Relaxed structures from a DFT study of the reaction MoO2Br2* → MoO2Br* + Br* on Mo(321) precovered with 7.2 CO per nm²

They can include metastable forms and reference structures, such as a clean host or a free molecule. Learned potentials proposed many of the starting structures, and made any amorphous part.

A slab (C8Mo66O8), relaxed in rev-vdW-DF2 with the first 30 atoms held:
82
Lattice="9.9571 0 0 -1.9914 11.1768 0 0 0 25" pbc="T T F"
Mo 0 0 6
Mo 7.966 1.863 6
Mo 5.974 3.726 6
Mo 3.983 5.588 6
Mo 1.991 7.451 6
Mo 0 9.314 6
Mo 2.987 0.532 6.841
Mo 0.996 2.395 6.841
Mo 8.961 4.258 6.841
Mo 6.97 6.121 6.841
Mo 4.978 7.983 6.841
Mo 2.987 9.846 6.841
Mo 5.974 1.065 7.683
Mo 3.983 2.927 7.683
Mo 1.991 4.79 7.683
Mo 0 6.653 7.683
Mo 7.966 8.516 7.683
Mo 5.974 10.379 7.683
Mo 8.961 1.597 8.525
Mo 6.97 3.46 8.525
Mo 4.978 5.322 8.525
Mo 2.987 7.185 8.525
Mo 0.996 9.048 8.525
Mo -0.996 10.911 8.525
Mo 3.983 0.266 9.366
Mo 1.991 2.129 9.366
Mo 0 3.992 9.366
Mo 7.966 5.854 9.366
Mo 5.974 7.717 9.366
Mo 3.983 9.58 9.366
Mo 6.967 0.773 10.197
Mo 4.994 2.647 10.197
Mo 3.009 4.498 10.185
Mo 0.998 6.377 10.199
Mo -0.997 8.258 10.206
Mo 6.973 10.099 10.193
Mo -0.006 1.312 10.982
Mo 8.012 3.195 11.045
Mo 4.013 6.912 11.036
Mo 2.025 8.79 11.044
Mo 6.022 5.077 11.067
Mo 0.037 10.623 11.105
Mo 3.006 1.836 11.911
Mo 0.995 3.701 11.89
Mo -0.98 5.601 11.924
Mo 7.051 7.443 11.898
Mo 5.013 9.276 11.904
Mo 3.003 11.147 11.956
Mo 7.975 0.483 12.746
Mo 6.103 2.413 12.659
Mo 3.994 4.168 12.689
Mo 2.091 6.055 12.654
Mo 0.117 7.933 12.73
Mo 7.964 9.827 12.748
Mo 0.813 1.135 13.431
Mo 9.011 2.924 13.485
Mo 7.033 4.73 13.581
Mo 5.02 6.53 13.662
Mo 2.91 8.526 13.682
Mo 0.815 10.519 13.688
Mo 5.868 9.01 14.281
Mo 4.375 1.698 14.406
Mo 2.086 3.486 14.405
Mo 0.1 5.368 14.37
C 1.408 7.259 14.449
C -0.689 9.194 14.41
Mo 4.035 11.116 14.373
Mo 7.886 7.476 14.498
C 3.627 5.262 14.593
C 2.334 1.175 14.855
C 5.826 3.019 14.94
C 3.795 9.106 15.307
C 6.038 6.628 15.375
O 6.479 3.841 15.57
O 1.02 6.805 15.591
O -0.984 8.808 15.62
C -0.414 3.953 15.712
O 3.122 4.92 15.68
O 2.708 2.004 15.84
O 4.624 9.697 16.071
O 6.737 6.685 16.375
O 9.228 3.155 16.516
